Calculated properties

Task: estimate the GGA-PBE result for the (0001) surface plane of Ti3Se4 [P6_3/m] (film thickness 7.1 Å).
Answer: electronic DOS in a window of about ±0.2 eV centered on the Fermi energy 0.904 states/eV per atom

Q: What does GGA-PBEsol give for a (010) film of W2GeSi3 (about 12 Å thick ({110} on the underlying tetragonal axes), with Pd for the outermost Ge)?
A: The electronic DOS in a window of about ±0.2 eV centered on the Fermi energy is 0.478 states/eV per atom.

Q: What does GGA-PBEsol give for the (0001) surface plane of D019 Mg3Sn (film thickness 15.6 Å) (remark: doubtful)?
A: The electronic DOS in a window of about ±0.2 eV centered on the Fermi energy is 0.389 states/eV per atom.

Q: What does r²SCAN+D3(BJ) give for a 2D form of Ti2Te2P [R-3m] (3 monolayers)?
A: The electronic DOS in a window of about ±0.2 eV centered on the Fermi energy is 0.397 states/eV per atom.

Task: estimate the GGA-PBE result for the (110) surface plane of PtNiCu2 [Pmm2] (film thickness 6.3 Å).
Answer: electronic DOS in a window of about ±0.2 eV centered on the Fermi energy 1.292 states/eV per atom

Task: estimate the revPBE result for the (100) surface plane of SrSnP [P4/nmm] (film thickness 8.6 Å).
Answer: electronic DOS in a window of about ±0.2 eV centered on the Fermi energy 0.323 states/eV per atom

Q: What does GGA-PBEsol give for the (001) surface plane of eta-AuSn4 [Ccce] (film thickness 6.4 Å)?
A: The electronic DOS in a window of about ±0.2 eV centered on the Fermi energy is 0.402 states/eV per atom.

Q: What does revPBE give for the (010) surface plane of PtGe2 [Pnnm] (film thickness 6.2 Å)?
A: The electronic DOS in a window of about ±0.2 eV centered on the Fermi energy is 0.494 states/eV per atom.

Task: estimate the GGA-PBE result for the (110) surface of rutile WO2 [P42/mnm] (14.0 Å film).
Answer: electronic DOS in a window of about ±0.2 eV centered on the Fermi energy 0.329 states/eV per atom

Task: estimate the BLYP result for ZrHfN2 [P4/mmm].
Answer: electronic DOS in a window of about ±0.2 eV centered on the Fermi energy 0.305 states/eV per atom and average Fermi velocity 10.33 10⁵ m/s

Q: What does PW91+SOC give for a (10-10) thin film of Zn (with a thickness of about 11 Å)?
A: The electronic DOS in a window of about ±0.2 eV centered on the Fermi energy is 0.278 states/eV per atom.

Task: estimate the optB88-vdW result for a (001) thin film of W2Mo5 (approximately 10 Å thick, {411} in cubic notation, with tantalum replacing the outermost molybdenum).
Answer: electronic DOS in a window of about ±0.2 eV centered on the Fermi energy 0.893 states/eV per atom